Computed values

Compound  Symmetry  Method  Shear modulus [GPa]  Young's modulus [GPa]
orthorhombic ordered Mg0.5Zn0.5O  Cmmm, #65  DFT (r2SCAN)  36  99
trigonal Sb2Te  P-3m1, #164  r2SCAN+rVV10  8  21
orthorhombic HfTaPt4  Amm2, #38  DFT (r2SCAN)  80  215
monoclinic YAsO4  P2_1/c, #14  DFT (r2SCAN)  55  144
orthorhombic Mg2Zn  Pnnm, #58  DFT (r2SCAN)  14  39
Lu5Ir3  P63/mcm  DFT (r2SCAN)  36  98
tetragonal LiTlS  P4/nmm, #129  DFT (r2SCAN)  10  26
monoclinic Ba4CaCo2N4  P2_1/c, #14  DFT (r2SCAN)  19  50
cubic RuTe2  Pa-3, #205  DFT (r2SCAN)  85  207
rhombohedral BeAlAsTe  R3m, #160  DFT (r2SCAN)  43  106
spinel CuIn5S8  -  DFT (r2SCAN)  29  77
rhombohedral CuCo2AuO4  R-3m, #166  r2SCAN+U  77  206